Calculated properties

Task: estimate the GW (G₀W₀@r2SCAN) result for potassium niobate in #38 (start: r²SCAN).
Answer: computed band gap 3.7 eV

Q: What does r2SCAN give for the vanadium oxide V₅O₁₂ in #2?
A: The formation enthalpy is -2.5 eV atom⁻¹.

Task: estimate the r2SCAN+U result for BaNi2V2O8 in R-3.
Answer: net magnetization 0.0 μ_B/atom

Task: estimate the r2SCAN result for the zirconium aluminum germanide Zr₅Al₁₃Ge₂ in #12.
Answer: G 93 GPa and tensile modulus 218 GPa

Q: What does r2SCAN give for the (110) surface of Sr16Bi7PdPtSc7O48 in P-1?
A: The surface energy γ is 1.2 J/m².

Q: What does r2SCAN+rVV10 give for the potassium oxide K₃O in #193?
A: The formation enthalpy is -0.9 eV atom⁻¹.

Task: estimate the PBEsol result for intermetallic IrPd₃Al₂Bi in #129.
Answer: G 35 GPa and tensile modulus 97 GPa

Task: estimate the r2SCAN+rVV10 result for the calcium lead bismuth telluride Ca₃Pb₃Bi₆Te₁₆ in #166.
Answer: cell volume per atom 34 Å3/atom

Task: estimate the a hydrogen-like model (on r2SCAN+rVV10's band mass) result for hydrogen in an interstitial position (Hᵢ) in cadmium metaarsenate in #193 (remark: a hydrogen-like estimate).
Answer: DD-RSH-CAM donor ionization energy of interstitial hydrogen (level below EC) 0.04 eV and depth of the deepest CTL from the closest band edge (DD-RSH-CAM functional) 0.04 eV

Task: estimate the the study of adsorption in HSE06 (starting from r2SCAN's structures) result for the (100) facet of lead bismuth copper oxide PbBiCu₃O₄ in #13 (slab: large).
Answer: adsorption energy E_ads of CO calculated with the HSE06 hybrid functional -0.29 eV

Task: estimate the B3LYP result for CdCa₂₆C₂₇Se₉ in #156.
Answer: net magnetization 0.0 μ_B/atom

Task: estimate the r2SCAN with independent particles and r2SCANh's gap, where absorption reaches 1 per μm result for the bismuth indium iridium oxide Bi₁₂In₁₉IrO₄₈ in #148 (gap: own, wavelength: 589, thickness: 500).
Answer: photon energy at which the absorption coefficient reaches 1 μm⁻¹ 2.50 eV

Q: What does HSE06 give for rock-salt zinc oxide in #225?
A: The net magnetization is 0.0 μ_B/atom.
Experiment gives ZnO (P63mc) a saturation moment per atom of 0.0045 μB (298 K, defect-induced, 480 nm sputtered oxygen-tuned film; thicker films diamagnetic, SQUID magnetometry).

Q: What does G₀W₀@r2SCAN give for ReBi₃SrNa₂O₁₃ in #147?
A: The bandgap calculated with G0W0 is 3.08 eV.

Q: What does r2SCAN give for K2YTe3 in P2/m?
A: The net magnetization is 0.0 μ_B/atom.

Task: estimate the r2SCAN result for the (10-14) surface of LaThB4C2 in R-3m.
Answer: WF 2.9 eV

Q: What does r2SCAN give for Cm₃O in #182?
A: The B0 is 62 GPa.

Task: estimate the r2SCAN+rVV10 result for the calcium lead sulfide CaPbS₂ in #65.
Answer: net magnetization 0.0 μ_B/atom

Task: estimate the r2SCAN result for the (10-10) surface of Ni2Zn3Sn2 in P63/mmc (no spin).
Answer: WF 4.4 eV

Q: What does r2SCAN give for RbGa₄O₄H₃F₈ in #8?
A: The computed band gap is 3.7 eV.

Q: What does HSE06, as a correction to r2SCAN+rVV10 give for the (100) surface of Li2Ca5(CO3)6·2H2O in P21/c?
A: The ionization potential from the HSE06 hybrid functional is 4.64 eV and the EA (HSE06, most stable surface) is -2.40 eV.

Task: estimate the r2SCAN result for RbRhTe2 in R-3m.
Answer: formation enthalpy -0.7 eV atom⁻¹

Task: estimate the HSE06 result for the barium hafnium oxide Ba₃Hf₂O₇ in #139.
Answer: computed lowest direct bandgap 5.28 eV, computed E_gap with SO coupling 5.16 eV, mass per unit volume 7.72 g/cm³ and decomposition energy (negative if stable) -1 meV per atom

Q: What does r2SCAN give for intermetallic TiVAl₂ in #139?
A: The G is 66 GPa and the tensile modulus is 166 GPa.

Q: What does r2SCAN give for intermetallic MnFe₂Al₂(010) in #65?
A: The WF is 4.3 eV.

Task: estimate the r2SCAN result for ZnAl4 in R-3m.
Answer: G 34 GPa and tensile modulus 91 GPa

Q: What does HSE06 give for Cu₈Mo₃O₂₀S in #6?
A: The formation enthalpy is -1.3 eV atom⁻¹.

Q: What does r2SCAN give for the technetium germanide Tc₃Ge in #12?
A: The formation enthalpy is -0.1 eV atom⁻¹.

Q: What does r2SCAN give for the (111) facet of iridium silicide Ir₂Si in #225?
A: The WF is 5.2 eV.

Task: estimate the r2SCAN result for the (101̄) facet of zinc gallium zirconium nitride ZnGa₅ZrN₇ in #4.
Answer: surface energy γ 1.6 J/m²

Task: estimate the r2SCAN+rVV10 result for RbNi6In4 in P-3m1.
Answer: mass per unit volume 7.47 g/cm³, decomposition energy (negative if stable) 43 meV per atom, cohesive energy per atom 3.83 eV atom⁻¹ and electronic density of states at the Fermi level N(EF) 0.46 per eV per atom

Q: What does revTPSS give for the scandium zirconium nitride ScZrN₂ in #141?
A: The formation enthalpy is -2.0 eV atom⁻¹.